Computed values

## BiLa<sub>7</sub>N<sub>16</sub>O<sub>8</sub>Ta<sub>8</sub> (Fmm2), spin-restricted
DFT-HSE06 results
theoretical band gap: 2.2 eV

## Ag16Ga7SbB8S32 (I-4)
r2SCANh results
theoretical band gap: 1.8 eV

## VWSe4 (P-6m2)
DFT-r2SCAN results
bulk modulus: 34 GPa

## MgNZr<sub>2</sub> (R-3m), Pb at infinite dilution
DFT-r2SCAN results
heat of solution of Pb: -0.98 eV
heat of solution of Pb at saturation: -0.31 eV
change of volume by one atom of Pb: -2.8 Å³

## Ba<sub>2</sub>InRh<sub>2</sub> (C2/c)
r2SCAN+rVV10 results
formation energy: -0.4 eV per atom

## FHMgO (Pnma)
DFT-HSE06 results
theoretical least direct gap: 6.93 eV

## Na<sub>2</sub>O<sub>7</sub>Se<sub>2</sub> (P-1)
DFT-r2SCAN results
electronic permittivity by r2SCAN: 2.62

## CdN<sub>2</sub>Si (Pna2<sub>1</sub>)
G0W0 with the Wannier-Mott model (from r2SCAN) results
remark: with the binding by the Wannier-Mott model
energy of the lowest direct exciton by G0W0 and the Bethe-Salpeter equation: 3.52 eV

## Li<sub>2</sub>Se<sub>2</sub> (P-1)
DFT-r2SCAN results
density: 3.38 g/cm³
energy above competing phases: 50 meV/atom

## Ba<sub>3</sub>PtZn<sub>2</sub> (Pnma)
DFT-r2SCAN results
bulk modulus: 20 GPa

## Ti2SiC (P63/mmc), dilute S solute
DFT-r2SCAN results
heat of solution of S on C's site: -0.73 eV
heat of solution of S on C's site at saturation: 1.92 eV
change of volume by one atom of S on C's site: 9.0 Å³

## BiRhSe(100) slab (P2<sub>1</sub>3)
DFT-r2SCAN results
remark: on (100), next to Bi and Rh
barrier to splitting adsorbed H2 in r2SCAN: 1.23 eV
barrier to splitting gaseous H2 in r2SCAN: 0.769 eV
energy of H2's fragments side by side in r2SCAN: -0.09 eV
transition-state energy for splitting H2 in r2SCAN: 0.77 eV

## Ge2TeS (P21/m)
r2SCAN+rVV10 results
volume: 24 Å³ per atom

## Ge<sub>7</sub>Sc<sub>3</sub>(010) slab (Cmmm)
DFT-r2SCAN results
adsorption energy of whole NH3 in r2SCAN: -0.96 eV

## Ca<sub>15</sub>O<sub>48</sub>Ti<sub>16</sub> (Pm), spin-restricted
DFT-r2SCAN results
density: 3.97 g/cm³
cohesive energy: 6.43 eV/atom
states at Fermi level: 0.416 per eV per atom

## CHf<sub>3</sub>Zn<sub>3</sub> (Fd-3m)
DFT-r2SCAN results
remark: with most of the surface rearranged
elongation of the equilibrium shape: 1
flatness of the equilibrium shape: 1
mean surface energy of the equilibrium shape: 2.074 J/m²
formation energy of a 5 nm particle: -0.291 eV per atom
sphericity of the equilibrium shape: 0.96